First-principles data

InGaZnO₄ quenched into the amorphous state at 3 K ps⁻¹, O atom (bonded to 2 In and 1 Zn; 2.51 Å from the defect) at an O vacancy holding two H (charge +2; as one H on metal and a hydroxyl; the missing O was bonded to 2 In and 1 Zn; nearest metals In at 2.1 Å, Zn at 2.1 Å, In at 2.2 Å, Ga at 2.9 Å and Zn at 3.4 Å) by HSE06 on r2SCAN geometries (remark: such values missed their lab check; a learned potential made the glass; the sign means little, as η is near 1) -> quadrupole coupling C_Q of ¹⁷O -5.63 MHz